{"formula": "atomic F/Ir(111), clean surface", "case": "adsorbate surface density 0.98 × 10¹⁸ m⁻²", "xc": "rev-vdW-DF2", "closest bonding distance of adsorbate F to surface Ir [angstrom]": 1.96}